First-principles data

DFT (PBEsol) predicts that ordered Pt2AgIn0.5Ga0.5 in No. 123 (-1% (001) biaxial strain) has a N(E) within ~0.4 eV of E_F of 0.285 states/eV per atom, an energy relative to the unstrained structure of 2.025 meV atom⁻¹ and a ⟨σ_∥⟩ (tension positive) of -1.827 GPa.
DFT (PBEsol) predicts that MgPbSn2Te4 in Cmmm has a ΔE vs. P2/m order of -17.93 meV atom⁻¹.